With GGA-PBEsol, we obtain for the neutral point defect Ru_Th in Ge2 Ru2 Th1 in I4/mmm (25-atom cell) a density of states within about 0.4 eV of the Fermi energy of 0.537 states/eV per atom.
As measured, Mg0.5Zn0.5O (alloy) has a band gap of 4.5 eV (film, metastable solid solution). With HSE06@PBE, we obtain for the neutral point defect Zn_Mg (site 2 of 2) in Mg1 O2 Zn1 in P3m1 (32-atom cell) a calculated largest energy gap near the Fermi level of 3.362 eV and a calculated energy separation between the highest filled and lowest empty states of 3.362 eV.
With GGA-PBE, we obtain for the (100) alpha-CdSO4 surface (6.6 Å film) an E_vac − E_CBM of 4.78 eV.
Calculations on the (110) Co2 Mn1 Ti1 surface in Fm-3m (4.0 Å film) with revPBE (remark: doubtful) yield a magnetization M of 0.92 μB per atom.
Calculations on Au substituting for Pt (site 1 of 2) in ZrTiPt2Si4 in Pm (12.5% Au) with r²SCAN yield a unit-cell edge length a of 4.788 angstrom, a unit-cell parameter b of 3.622 angstrom, a c-axis lattice parameter of 7.337 angstrom, a mean dopant–neighbour distance over the 6 closest atoms of 2.738 angstrom and a relative change in volume per atom of 1.025 %.
Calculations on a 2D sheet of alpha-GeSe in Pnma (2 layers) with rev-vdW-DF2 yield an energy of cleavage of 0.50 J m⁻².
When Si3N4 (phase not stated) is measured, the mean surface energy is 1.8 J/m² (clean powder). With PBE+D3, we obtain for the (0001) surface of β-Si3N4 in P63/m (5.9 Å film) (remark: doubtful: it includes the strain energy of another functional's geometry) a specific surface energy of 2.95 J m⁻².
Calculations on the point defect Ag_Cu in CsCl-type YCu (1 in 16) with GGA-PBEsol yield a substitutional energy of -0.16 eV.